{"formula": "BeCd2Se3", "sg": "No. 156", "xc": "PET-OMat-S+D3(BJ) (machine-learned potential)", "enthalpy of formation [eV per atom]": -0.51}